KMgInAs2 in C2/m by r²SCAN+rVV10 => electron density-of-states effective mass 0.16 mₑ, effective DOS N_c (T = 300 K) 1.7e+18 cm⁻³, energy separation between the two lowest conduction bands 1.14 eV, effective mass of holes 0.83 mₑ, hole density-of-states effective mass 2.5 mₑ, N_V (300 K) 9.7e+19 cm⁻³
NpTa2N5 in Cmcm by r²SCAN => electron density-of-states effective mass 3.5 mₑ, effective DOS N_c (T = 300 K) 1.6e+20 cm⁻³, energy distance to the next-lowest conduction band with the same spin orientation 0.01 eV, effective mass of holes 1.6 mₑ, hole density-of-states effective mass 2.5 mₑ, N_V (300 K) 1e+20 cm⁻³
RuTe2 in Pa-3, no. 205 by r²SCAN => electron density-of-states effective mass 0.28 mₑ, effective DOS N_c (T = 300 K) 3.6e+18 cm⁻³, energy separation between the two lowest conduction bands 1.25 eV, effective mass of holes 1.7 mₑ, hole density-of-states effective mass 9.4 mₑ, N_V (300 K) 7.2e+20 cm⁻³
ordered K0.5Na0.5NbO3 in Pm, no. 6 by r²SCAN => electron density-of-states effective mass 0.73 mₑ, effective DOS N_c (T = 300 K) 1.6e+19 cm⁻³, energy separation between the two lowest conduction bands 0.44 eV, effective mass of holes 1.7 mₑ, hole density-of-states effective mass 3.9 mₑ, N_V (300 K) 2e+20 cm⁻³
Y2As4O9 in P-1, no. 2 by r²SCAN => electron density-of-states effective mass 2.3 mₑ, effective DOS N_c (T = 300 K) 8.6e+19 cm⁻³, energy separation between the two lowest conduction bands 0.28 eV, effective mass of holes 2.0 mₑ, hole density-of-states effective mass 3.7 mₑ, N_V (300 K) 1.8e+20 cm⁻³
Rb2CdCl2F2 in I4/mmm, no. 139 by r²SCAN+rVV10 => electron density-of-states effective mass 0.49 mₑ, effective DOS N_c (T = 300 K) 8.5e+18 cm⁻³, energy separation between the two lowest conduction bands 3.05 eV, effective mass of holes 4.8 mₑ, hole density-of-states effective mass 8.5 mₑ, N_V (300 K) 6.2e+20 cm⁻³
Pb2InNpBr8 in P2/m, no. 10 by r²SCAN+rVV10 => electron density-of-states effective mass 12 mₑ, effective DOS N_c (T = 300 K) 1.1e+21 cm⁻³, energy distance to the next-lowest conduction band with the same spin orientation 0.00 eV, effective mass of holes 2.6 mₑ, hole density-of-states effective mass 4.4 mₑ, N_V (300 K) 2.3e+20 cm⁻³
Ba2AgAs in Fm-3m by r²SCAN+rVV10 => electron density-of-states effective mass 0.83 mₑ, effective DOS N_c (T = 300 K) 1.9e+19 cm⁻³, energy separation between the two lowest conduction bands 0.66 eV, effective mass of holes 0.30 mₑ, hole density-of-states effective mass 1.4 mₑ, N_V (300 K) 4.2e+19 cm⁻³